{"formula": "α-cristobalite SiO2(101) with 4.9 single silanols per nm²", "case": "reaction O-Pd(acac)* + HCOOH → O-Pd(O2CH)* + Hacac (co-reactant's ligand exchange; following O-H* + Pd(acac)2 → O-Pd(acac)* + Hacac; the grafted Pd is bonded to one O and one OH of the surface), 1.63 nm² cell", "xc": "HSE06-D3(BJ)//r2SCAN+rVV10 with a ωB97M-V cluster correction", "remark": "not checked against measurements", "reactant adsorption energy (negative if bound) [eV]": -0.85, "energy change on going from infinitely separated reactants to surface-bound products, before any desorb [eV]": 0.48}
{"formula": "adsorbate-free TiN(100)", "case": "reaction Ta(NtBu)(NEt2)3 → Ta(NtBu)(NEt2)2* + NEt2* (dissociative adsorption), 1.16 nm² cell", "xc": "rev-vdW-DF2//r2SCAN+rVV10", "remark": "not checked against measurements", "adsorption energy before reaction (negative if bound) [eV]": -2.30, "ΔE_rxn from the separated reactants to the product [eV]": -1.69, "E_rxn at the most stable site found (product vs. separated reactants) [eV]": -2.34}
{"formula": "otherwise H-covered 4H-SiC(11-20)", "case": "reaction SiH2(g) + CH3* → CH2(SiH3)* (insertion in a surface bond) at a surface Si atom, a neighbouring C bears H, 1.07 nm² cell", "xc": "RPBE//r2SCAN+rVV10", "remark": "not checked against measurements", "reactant adsorption energy (negative if bound) [eV]": -0.04, "ΔE_rxn (separated reactants → product) [eV]": -2.10}
{"formula": "β-Si3N4(0001) (NH2: 6.0 nm⁻², NH: 6.0 nm⁻²)", "case": "etch step (*N)2(*NH)Si(CH3) + H2O(g) → (*N)2(*NH)Si(OH) + CH4(g) (H2O replacing CH3), 1.50 nm² cell", "xc": "HSE06-D3(BJ)//r2SCAN+rVV10 with a CCSD(T) cluster correction", "remark": "not checked against measurements", "reactant adsorption energy (negative if bound) [eV]": -0.48, "E(separated products) − E(separated reactants) [eV]": -1.56, "final-state energy relative to the separated reactants (products still adsorbed) [eV]": -1.72, "E_des of the gaseous product [eV]": 0.16}
{"formula": "clean Si(001)-2×1", "case": "reaction Si3H8(g) → Si3H7* + H* (dissociative adsorption) at facing atoms of two dimer rows (bare Si and bare Si), 2.36 nm² cell", "xc": "rev-vdW-DF2//r2SCAN+rVV10", "remark": "not checked against measurements", "adsorption energy before reaction (negative if bound) [eV]": -0.73, "ΔE_rxn from the separated reactants to the product [eV]": -2.12}
{"formula": "clean GaN (10-10)", "case": "reaction NH3(g) → NH2* + H* (dissociative adsorption; NH2 goes to the In atom and H to the N atom) at two bonded surface atoms (bare In and bare N), 1.32 nm² cell", "xc": "r2SCAN+rVV10", "remark": "not checked against measurements", "adsorption energy before reaction (negative if bound) [eV]": -1.69, "ΔE_rxn from the separated reactants to the product [eV]": -2.05}
{"formula": "bare NiO(100)", "case": "ligand transfer O* + Hacac → O-H* + acac*, which hands acac to a top Ni atom (originally bonded to 5 O), 1.38 nm² cell", "xc": "rev-vdW-DF2//r2SCAN+rVV10", "remark": "not checked against measurements", "adsorption energy before reaction (negative if bound) [eV]": -1.02, "ΔE from the separated reactants to the product [eV]": -0.95}
{"formula": "chlorinated α-Al2O3(0001) with 5.1 terminal Cl/nm² and 5.1 bridging OH/nm²", "case": "reaction O-H* + AlMe2(OiPr) → O-AlMe(OiPr)* + CH4 (first ligand exchange), 1.37 nm² cell", "xc": "HSE06-D3(BJ)//r2SCAN+rVV10", "remark": "not checked against measurements", "adsorption energy before reaction (negative if bound) [eV]": -1.43, "energy of reaction between isolated reactants and isolated products [eV]": -2.40, "reaction energy for the lowest-energy site found, between separated reactants and separated products [eV]": -2.87, "reaction energy excluding product desorption (separated reactants to adsorbed products) [eV]": -2.51, "energy required to desorb the gaseous product [eV]": 0.11}